Computed values

ZrN (Fm-3m), iridium diffusion via vacancies, N-site species + V_N pair, chemical-potential range cut off by elemental precipitation or spontaneous vacancies, stability against other compounds not imposed by PBEsol on r2SCAN geometries (remark: the same calculation in r2SCAN missed its lab check; diffusion in real samples may be far faster) -> Zr-rich activation energy for diffusion via equilibrium vacancies 3.46 eV, N-rich activation energy for diffusion via equilibrium vacancies 6.43 eV
Zr (P6₃/mmc), vanadium diffusion via vacancies, substitutional on the Zr site, paired with V_Zr by optB86b-vdW on r2SCAN geometries (remark: the same calculation in r2SCAN missed its lab check on differences between solutes) -> activation energy of diffusion with equilibrium vacancies 2.80 eV, activation energy for diffusion with a frozen-in vacancy concentration 0.63 eV
HfC (Fm-3m), manganese diffusion via vacancies, Hf-site species + V_Hf pair, chemical-potential range cut off by elemental precipitation or spontaneous vacancies, stability against other compounds not imposed by optB86b-vdW on r2SCAN geometries (remark: the same calculation in r2SCAN missed its lab check; a lower path may be missing; diffusion in real samples may be far faster) -> Hf-rich activation energy for diffusion via equilibrium vacancies 12.16 eV, C-rich activation energy for diffusion via equilibrium vacancies 10.74 eV
Ni₂Al₃ (P-3m1), molybdenum diffusion via vacancies, Al-site species + V_Al pair, chemical-potential range cut off by elemental precipitation or spontaneous vacancies, stability against other compounds not imposed by DFT-r2SCAN (remark: this method missed its lab check; diffusion in real samples may be far faster) -> Ni-rich activation energy for diffusion via equilibrium vacancies 2.89 eV, Al-rich activation energy for diffusion via equilibrium vacancies 3.95 eV
TiSi (Pnma), potassium diffusion via vacancies, on the Si site, paired with a V_Si, axes b < c < a, rich limits from the pure elements or spontaneous vacancy formation, competing phases ignored by DFT-r2SCAN (remark: this method missed its lab check; an upper bound; diffusion in real samples may be far faster) -> Ti-rich activation energy for diffusion via equilibrium vacancies 1.96 eV, Si-rich activation energy for diffusion via equilibrium vacancies 3.57 eV
Ti₂AlN (P6₃/mmc), sodium diffusion via vacancies, substitutional on the Al site, paired with V_Al by RPBE on r2SCAN geometries (remark: the same calculation in r2SCAN missed its lab check; diffusion in real samples may be far faster) -> activation energy for diffusion including the vacancy formation energy relative to bulk aluminum 3.64 eV
NbSi₂ (P6₂22), gold diffusion via vacancies, Nb-site species + V_Nb pair, chemical-potential range cut off by elemental precipitation or spontaneous vacancies, stability against other compounds not imposed by DFT-r2SCAN (remark: this method missed its lab check; an upper bound; diffusion in real samples may be far faster) -> Nb-rich activation energy for diffusion via equilibrium vacancies 8.72 eV, Si-rich activation energy for diffusion via equilibrium vacancies 7.12 eV
RuSi (Pm-3m), beryllium diffusion via vacancies, Si-site species + V_Si pair, chemical-potential range cut off by elemental precipitation or spontaneous vacancies, stability against other compounds not imposed by optB86b-vdW on r2SCAN geometries (remark: the same calculation in r2SCAN missed its lab check; may not be converged with the cell's size; diffusion in real samples may be far faster) -> Ru-rich activation energy for diffusion via equilibrium vacancies 2.11 eV, Si-rich activation energy for diffusion via equilibrium vacancies 2.71 eV